First-principles data

Compound	Case	Method	Remark	Result
bare Cu(110) surface	tetrakis(dimethylamido)hafnium adsorbed on a full inhibitor layer of aniline (bound by aniline → C6H6N* + ½ H2; 3.7 per nm²), surface cell area 1.08 nm²	transition-state theory on rev-vdW-DF2//r2SCAN+rVV10	not checked against measurements; with estimated vibrations	log10 of the rate constant of molecular desorption in s⁻¹ (150 °C) 12.6
amorphous HfO$_2$ film surface with an areal OH density of 6.7/nm²	tetrakis(dimethylamido)hafnium adsorbed on a full inhibitor layer of (dimethylamino)dimethyl(3,3,3-trifluoropropyl)silane (bound by SiMe2(C2H4CF3)(NMe2) + H* → SiC5H10F3* + C2H7N; 1.7 per nm²), in-plane cell area 1.19 nm², pressure of the gas 10 Pa	transition-state theory on r2SCAN+rVV10	not checked against measurements; one patch of a glass that a learned potential made; with estimated vibrations	log10 of the equilibrium fractional coverage by the intact molecule, ignoring reactions (250 °C) -8.4
TiN(100) (clean surface)	TiI4 adsorbed on a full inhibitor layer of butanethiol (bound by BuSH → C4H9S* + ½ H2; 5.6 per nm²), less one molecule per cell,, surface cell area 1.78 nm²	transition-state theory on r2SCAN+rVV10	not checked against measurements; the reference layer relaxed to a lower form; with estimated vibrations	log10 of the rate constant of molecular desorption in s⁻¹ (250 °C) 13.0
bare Ru(0001) surface	reaction 2 SiC4H11O3* → SiC4H12O3* + C4H9 + SiHO3* at a full inhibitor layer of butyltrihydroxysilane (bound by Si(nBu)(OH)3 → SiC4H11O3* + ½ H2; 5.1 per nm²), surface cell area 1.57 nm²	r2SCAN+rVV10	this method missed its lab check on layers' densities and losses	activation barrier 2.64 eV
hydroxylated (0001) surface of hexagonal La$_2$O$_3$ with 10.0 OH groups per nm²	reaction [C6H6N]* + HfCl4 → Cl* + [C6H6N]HfCl3 at a full inhibitor layer of aniline (bound by aniline + OH* → C6H6N* + H2O; 3.3 per nm²), less one molecule per cell,, in-plane cell area 1.20 nm², pressure of the gas 10 Pa	transition-state theory on r2SCAN+rVV10	not checked against measurements; from a constrained structure, not a true saddle; the constraint may raise the top; the products lie above the transition state; the slab has a lower form; the surface has many forms, and lower ones may exist; with estimated vibrations	log10 of the prefactor of the reaction from the adsorbed state in s⁻¹ (250 °C) 13.1; log10 of the rate constant of the reaction from the adsorbed state in s⁻¹ (250 °C) 7.3
native cobalt oxide, modelled as wurtzite CoO(0001) with 5.7 bridging OH/nm²	reaction MoO2Br2 → MoO2Br* + Br* (with one of the surface's O pulled off it and onto the Mo in the product's settled form), surface cell area 1.40 nm²	r2SCAN+rVV10	an unconfirmed saddle	Bader charge of the reacting Co atom at the transition state 1.29 e; Bader charge of the reacting O atom at the transition state -1.19 e; Bader charge of the reacting Mo atom at the transition state 2.47 e; Bader charge of the reacting Br atom at the transition state -0.61 e
amorphous SiO2 with 4.1 OH per nm²	reaction O-[C6H15Si]* + Ru(EtCp)2 → O-Ru(EtCp)* + [C6H15Si]EtCp (Ru(EtCp)2 = bis(ethylcyclopentadienyl)ruthenium) at a full inhibitor layer of (tert-butyl)(dimethylamino)dimethylsilane (bound by SiMe2(tBu)(NMe2) + H* → SiC6H15* + C2H7N; 2.1 per nm²), less one molecule per cell,, 1.45 nm² cell	optB88-vdW//r2SCAN+rVV10	not checked against measurements; from a constrained structure, not a true saddle; one patch of a glass that a learned potential made; the slab has a lower form	transition-state energy (relative to the separated reactants) 3.81 eV; activation barrier (from the adsorbed state) 5.06 eV
disordered RuO2 layer on Ru(0001), with 3.8 OH per nm² (a model of ruthenium's native oxide)	reaction RuCpEt(CO)2 → Ru(C5H5)(CO)2* + Et* (RuCpEt(CO)2 = dicarbonyl(cyclopentadienyl)(ethyl)ruthenium), 1.57 nm² cell	optB88-vdW//r2SCAN+rVV10	r2SCAN+rVV10 missed its lab check on barriers; its electronic state is in doubt; one patch of a glass that a learned potential made	activation barrier (from the adsorbed state) 0.88 eV; transition-state energy (relative to the separated reactants) -0.21 eV
bare Mo(110) surface	reaction MoO2Cl2 → MoO2Cl* + Cl* at a full inhibitor layer of (dimethylamino)dimethyl(octyl)silane (bound by SiMe2(nOct)(NMe2) → SiC12H28N* + ½ H2; 2.6 per nm²), surface cell area 1.54 nm²	rev-vdW-DF2//r2SCAN+rVV10	not checked against measurements; the inhibitors move aside, over an unknown barrier; the top may be a constrained point on the way into the layer	transition-state energy (relative to the separated reactants) 0.67 eV
Si(100)-(2×1) with H-Si-Si-H surface dimers (one H per dimer atom)	reaction Si-H* + NiCp2 → Si-Ni(C5H5)* + CpH (NiCp2 = bis(cyclopentadienyl)nickel), in-plane cell area 1.18 nm², pressure of the gas 10 Pa	transition-state theory on HSE06-D3(BJ)//r2SCAN+rVV10	r2SCAN+rVV10 missed its lab check on sticking probabilities; a spin crossing wasn't calculated; its electronic state is in doubt	log10 of the net rate per site in s⁻¹, ignoring competing reactions (150 °C) -9.0; log10 of the net rate per site in s⁻¹, ignoring competing reactions (250 °C) -7.4; log10 of the net rate per site in s⁻¹, ignoring competing reactions (350 °C) -6.3; log10 of the net rate per site in s⁻¹, ignoring competing reactions (450 °C) -5.5
(2×1)-reconstructed Si$_{0.5}$Ge$_{0.5}$(100) with each dimer atom capped by one H	MoF6 adsorbed, surface cell area 1.22 nm²	transition-state theory on rev-vdW-DF2//r2SCAN+rVV10	not checked against measurements; an electron probably moves on adsorption; one random arrangement of the alloy	Arrhenius activation energy of molecular desorption (250 °C) 0.49 eV; log10 of the rate constant of molecular desorption in s⁻¹ (150 °C) 8.9; log10 of the rate constant of molecular desorption in s⁻¹ (250 °C) 10.1; log10 of the rate constant of molecular desorption in s⁻¹ (350 °C) 10.8; log10 of the rate constant of molecular desorption in s⁻¹ (450 °C) 11.3
bare cubic TaN(100), distorted	MoCl5 adsorbed on a full inhibitor layer of pyridine (bound by pyridine → C5H4N* + ½ H2; 5.2 per nm²), surface cell area 1.54 nm²	transition-state theory on rev-vdW-DF2//r2SCAN+rVV10	not checked against measurements; each molecule is taken to wait as the bound ion; the adsorbed precursor is ionized, so this holds only at about one per cell; the ideal slab's distortion is peculiar to this cell; the reference layer relaxed to a lower form; with estimated vibrations	Arrhenius activation energy of molecular desorption (400 °C) 1.90 eV; log10 of the rate constant of molecular desorption in s⁻¹ (250 °C) -1.5; log10 of the rate constant of molecular desorption in s⁻¹ (400 °C) 2.6; log10 of the rate constant of molecular desorption in s⁻¹ (550 °C) 5.2
amorphous Si$_3$N$_4$ film surface with NH$_2$ and NH site densities of 4.3 and 4.3 nm⁻², respectively	HfCl4 adsorbed on a full inhibitor layer of octylphosphonic acid (bound by OctPO3H2 + NH2* → PC8H18O3* + NH3; 4.3 per nm²), less one molecule per cell,, surface cell area 1.16 nm²	optB88-vdW//r2SCAN+rVV10	not checked against measurements; one patch of a glass that a learned potential made; the reference layer relaxed to a lower form; the slab has a lower form	molecular adsorption energy (negative if bound) -0.50 eV
bare Ta(110) surface	reaction RuO4 → Ru* + O* + O* + O* + O* (in which further bonds part too), in-plane cell area 1.23 nm², pressure of the gas 10 Pa	transition-state theory on optB88-vdW//r2SCAN+rVV10	r2SCAN+rVV10 missed its lab check on sticking probabilities; a higher saddle may lie on the way; a lower, reacted state exists; a structure isn't fully relaxed; other bonds change too	log10 of the net rate per site in s⁻¹, ignoring competing reactions (150 °C) 4.3; log10 of the net rate per site in s⁻¹, ignoring competing reactions (250 °C) 4.3; log10 of the net rate per site in s⁻¹, ignoring competing reactions (350 °C) 4.2; log10 of the net rate per site in s⁻¹, ignoring competing reactions (450 °C) 4.2
amorphous Al2O3 with 7.2 OH per nm², carrying the product of O-H* + MoCp2H2 → O-MoH2(C5H5)* + CpH	reaction MoH2(C5H5)* + H2 → MoH3* + CpH, surface cell area 1.11 nm²	r2SCAN+rVV10	not checked against measurements; one patch of a glass that a learned potential made; the slab has a lower form	reaction energy (from the separated reactants to the adsorbed products) 0.51 eV; reaction energy (from the separated reactants to the separated products) 3.05 eV; reaction energy (from the separated reactants to the separated products, with the surface annealed) 2.67 eV; desorption energy of the gaseous product 2.54 eV
bare W(110) surface	dicarbonyl(methylcyclopentadienyl)(nitrosyl)molybdenum adsorbed on a full inhibitor layer of aniline (bound by aniline → C6H6N* + ½ H2; 2.7 per nm²), less one molecule per cell,, surface cell area 1.48 nm²	optB88-vdW//r2SCAN+rVV10	not checked against measurements	molecular adsorption energy (negative if bound) -1.17 eV
hydroxylated monoclinic ZrO2(-111), with 4.5 bridging OH per nm², carrying the product of O-H* + MoCp2H2 → O-MoH2(C5H5)* + CpH	reaction MoH2(C5H5)* + H2 → MoH3* + CpH, 1.33 nm² cell, gas at 10 Pa	transition-state theory on optB88-vdW//r2SCAN+rVV10	not checked against measurements	Arrhenius activation energy of desorption of the gaseous product (250 °C) 1.39 eV; log10 of the rate constant of desorption of the gaseous product in s⁻¹ (250 °C) 4.7
bare Co(0001) surface	reaction Mo(PhEt)2 → C16H19Mo* + H* (by C-H scission; Mo(PhEt)2 = bis(ethylbenzene)molybdenum), in-plane cell area 1.47 nm², pressure of the gas 10 Pa	transition-state theory on rev-vdW-DF2//r2SCAN+rVV10	this method missed its lab check on sticking probabilities; a higher saddle may lie on the way; a lower path may exist; a structure isn't fully relaxed; the adsorbed molecule has a nearly broken bond; with estimated vibrations	log10 of the net rate per site in s⁻¹, ignoring competing reactions (150 °C) 4.2; log10 of the net rate per site in s⁻¹, ignoring competing reactions (250 °C) 4.1; log10 of the net rate per site in s⁻¹, ignoring competing reactions (350 °C) 4.1; log10 of the net rate per site in s⁻¹, ignoring competing reactions (450 °C) 4.0
amorphous WO3 with 4.1 OH per nm² (a model of tungsten's native oxide), carrying the product of O-H* + Ru(dmpd)2 → O-Ru(dmpd)* + Hdmpd	reaction Ru(dmpd)* + H2 → RuH(dmpd)* + H* (with that H on an atom that held the fragment), in-plane cell area 1.46 nm², pressure of the gas 10 Pa	transition-state theory on HSE06-D3(BJ)//r2SCAN+rVV10	not checked against measurements; an unconfirmed saddle; its electronic state is in doubt; one patch of a glass that a learned potential made; the path was followed in a higher electronic state; the precursor's own reaction is doubtful; the product can fall back, so it assumes a further step that takes 1 s; with estimated vibrations	log10 of the net rate per site in s⁻¹, ignoring competing reactions (150 °C) -18.1; log10 of the net rate per site in s⁻¹, ignoring competing reactions (250 °C) -16.7; log10 of the net rate per site in s⁻¹, ignoring competing reactions (350 °C) -15.7; log10 of the net rate per site in s⁻¹, ignoring competing reactions (450 °C) -15.0
amorphous MoO$_3$ with 4.1 OH/nm² (model of the native oxide on Mo)	MoCl5 adsorbed on a full inhibitor layer of (dimethylamino)trimethylsilane (bound by SiMe3(NMe2) + H* → SiC3H9* + C2H7N; 2.7 per nm²), surface cell area 1.46 nm²	r2SCAN+rVV10	a surface atom is drawn up, over an unknown barrier; one patch of a glass that a learned potential made	shortest distance from the molecule's Cl to the surface's H 2.12 Å; shortest distance from the molecule's Mo to the surface's O 1.81 Å; height of the precursor's Mo above the undisturbed layer's top heavy atom 0.3 Å; net Bader charge of the adsorbed molecule -0.13 e
bare Pt(111)	reaction Hf(NMe2)4 → Hf(NMe2)3* + NMe2* (Hf(NMe2)4 = tetrakis(dimethylamido)hafnium) at a full inhibitor layer of pyridine (bound by pyridine → C5H4N* + ½ H2; 4.2 per nm²), 1.67 nm² cell	r2SCAN+rVV10	not checked against measurements; from a constrained structure, not a true saddle	transition-state energy (relative to the separated reactants) 2.53 eV; activation barrier (from the adsorbed state) 3.24 eV; shift of the transition-state energy by the inhibitor (inhibited less uninhibited surface, each at its best site) 5.91 eV